Calculated properties

Formula & Space group & System & Method & ε$_{s}$ (AMSET input) & Effective polar phonon energy [meV] \\
\hline
MgGeP$_{2}$ & I$\bar{4}$2d, No. 122 & - & phonons at Γ and the response to a field (r²SCAN) & 10.6 & 49 \\
Sb$_{2}$TeSe$_{2}$ & R$\bar{3}$m, No. 166 & - & phonons at Γ and the response to a field (r²SCAN+rVV10) & 246.0 & 20 \\
Zn$_{5}$SeS$_{4}$ & I$\bar{4}$m2, No. 119 & - & phonons at Γ and the response to a field (r²SCAN) & 8.7 & 40 \\
Tl2HgSnSe4 & I-42m & - & phonons at Γ and the response to a field (r²SCAN+rVV10) & 26.7 & 12 \\
chalcopyrite MgGeSb$_{2}$ & - & - & phonons at Γ and the response to a field (r²SCAN+rVV10) & 14.4 & 27 \\
Bi$_{2}$SnTe$_{4}$ (bismuth tin telluride) & R$\bar{3}$m, No. 166 & - & phonons at Γ and the response to a field (r²SCAN+rVV10) & 120.7 & 16 \\
Cu$_{2}$SnBr$_{6}$ (copper tin bromide) & R$\bar{3}$, No. 148 & - & phonons at Γ and the response to a field (r²SCAN+rVV10) & 8.6 & 16 \\
Al2SbP & I-42d & - & phonons at Γ and the response to a field (r²SCAN) & 10.9 & 52 \\
HgSiN$_{2}$ & Pna2$_{1}$, No. 33 & - & phonons at Γ and the response to a field (r²SCAN) & 16.8 & 50 \\
ZnInGaTe$_{4}$ (zinc indium gallium telluride) & I$\bar{4}$, No. 82 & - & phonons at Γ and the response to a field (r²SCAN+rVV10) & 11.8 & 22 \\
Mg$_{3}$Te$_{2}$Se & Cmc2$_{1}$, No. 36 & temperature: 600, bands: hse06, carriers: holes, doping: 19 & phonons at Γ and the response to a field (r²SCAN+rVV10) & 7.2 & 38 \\
MgAg$_{2}$SiTe$_{4}$ & I$\bar{4}$, No. 82 & temperature: 600, bands: hse06, carriers: electrons, doping: 19 & phonons at Γ and the response to a field (r²SCAN) & 9.8 & 23 \\
ZnCu$_{2}$SiSe$_{2}$S$_{2}$ & Pc, No. 7 & temperature: 600, bands: hse06, carriers: electrons, doping: 19 & phonons at Γ and the response to a field (r²SCAN) & 9.4 & 34 \\
Zn$_{2}$Hg$_{2}$Te$_{3}$Se & C2, No. 5 & - & phonons at Γ and the response to a field (r²SCAN+rVV10) & 16.1 & 14 \\
MgZnS2 & Pna21 & temperature: 600, bands: hse06, carriers: holes, doping: 19 & phonons at Γ and the response to a field (r²SCAN+rVV10) & 7.3 & 47 \\
SrCuScTe$_{3}$ (strontium copper scandium telluride) & Cmcm, No. 63 & - & phonons at Γ and the response to a field (r²SCAN+rVV10) & 20.0 & 22 \\
Ru$_{2}$SeS$_{3}$ & P2$_{1}$, No. 4 & - & phonons at Γ and the response to a field (r²SCAN+rVV10) & 18.5 & 44 \\
LiCuAl$_{2}$Te$_{4}$ (lithium copper aluminum telluride) & I$\bar{4}$, No. 82 & - & phonons at Γ and the response to a field (r²SCAN+rVV10) & 8.8 & 37 \\
ZnInAsSe & Pmn21 & temperature: 600, bands: hse06, carriers: holes, doping: 19 & phonons at Γ and the response to a field (r²SCAN+rVV10) & 12.2 & 28 \\
Sr3P4 & Fdd2 & temperature: 900, bands: hse06, carriers: holes, doping: 19 & phonons at Γ and the response to a field (r²SCAN) & 14.6 & 26 \\
α-KNO3 & Pnma & temperature: 300, bands: hse06, carriers: holes, doping: 19 & phonons at Γ and the response to a field (r²SCAN+rVV10) & 4.0 & 28 \\
chalcopyrite ZnGeP$_{2}$ & I$\bar{4}$2d, No. 122 & - & phonons at Γ and the response to a field (r²SCAN) & 12.2 & 45 \\
SnGe$_{2}$O$_{6}$ & P4$_{2}$/mnm, No. 136 & temperature: 900, bands: hse06, carriers: holes, doping: 19 & phonons at Γ and the response to a field (r²SCAN) & 13.1 & 80 \\
Ba$_{2}$CN$_{2}$F$_{2}$ & Cmce, No. 64 & temperature: 900, bands: hse06, carriers: holes, doping: 19 & phonons at Γ and the response to a field (r²SCAN) & 9.8 & 39 \\
SrCaO$_{4}$ & C2, No. 5 & - & phonons at Γ and the response to a field (r²SCAN) & 8.3 & 52 \\
Zn$_{2}$Cd$_{2}$Te$_{3}$Se & C2, No. 5 & - & phonons at Γ and the response to a field (r²SCAN+rVV10) & 10.5 & 23 \\
CuLa$_{3}$SiSe$_{7}$ & P6$_{3}$, No. 173 & - & phonons at Γ and the response to a field (r²SCAN+rVV10) & 14.9 & 23 \\
SrSbO$_{2}$Cl & Cmcm, No. 63 & - & phonons at Γ and the response to a field (r²SCAN+rVV10) & 10.8 & 42 \\
Mg4TeSe2S & P-4m2 & - & phonons at Γ and the response to a field (r²SCAN) & 6.9 & 43 \\
Mg$_{3}$TeSe$_{2}$ & Cc, No. 9 & - & phonons at Γ and the response to a field (r²SCAN+rVV10) & 6.9 & 40 \\
BeSnP2 & I-42d & temperature: 600, bands: hse06, carriers: holes, doping: 19 & phonons at Γ and the response to a field (r²SCAN+rVV10) & 11.7 & 40 \\
Ge$_{3}$P$_{4}$ & P$\bar{4}$3m, No. 215 & - & phonons at Γ and the response to a field (r²SCAN) & 15.6 & 38 \\